Computed values

Formula, Symmetry, Method, Result
Li2Tl2SiO4, "I-42m, No. 121", r2SCAN, volume 16 Å³ per atom
Li2HfI6, "R-3, No. 148", "r2SCAN+rVV10, averaged at 300 K", mean hole mass 1.13 mₑ